{"compound": "silicon (100)-(2×1) with a single fluorine on each dimer atom", "system": "etch step (*O)2(*SiF)SiF + F(g) → (*O)2SiF2 + *SiF• (F• breaking the Si-Si dimer bond; O inserted in two of its back bonds), 1.18 nm² cell", "method": "HSE06-D3(BJ)//r²SCAN+rVV10", "remark": "not checked against measurements", "reaction energy referenced to the separated reactants [eV]": -4.19}
{"compound": "gas-phase dissociation TeH(NMe2)⁺ → TeH + NMe2⁺ (rearranged)", "method": "ωB97M-V//ωB97X-D3(BJ)", "remark": "not checked against measurements; the ion is at best metastable", "E_diss at 0 K [eV]": -0.16}